compound & system & method & remark & log10 of the net rate per site in s⁻¹ at 150 °C, ignoring competing reactions & log10 of the net rate per site in s⁻¹ at 250 °C, ignoring competing reactions & log10 of the net rate per site in s⁻¹ at 350 °C, ignoring competing reactions & log10 of the net rate per site in s⁻¹ at 450 °C, ignoring competing reactions \\
\hline
methylated amorphous SiO$_2$ with 2.8 × 10¹⁴ Si-CH$_3$/cm² and 1.4 × 10¹⁴ OH/cm² (SiOCH model) & reaction O-H* + Ta(NtBu)(NMe2)3 → O-Ta(NtBu)(NMe2)2* + HNMe2 (Ta(NtBu)(NMe2)3 = (tert-butylimido)tris(dimethylamido)tantalum), 1.45 nm² cell, gas at 10 Pa & transition-state theory on optB88-vdW//r2SCAN+rVV10 & r2SCAN+rVV10 missed its lab check on sticking probabilities; an upper limit; no saddle was found; one patch of a glass that a learned potential made; the slab may have a lower form & 4.1 & 4.1 & 4.0 & 4.0 \\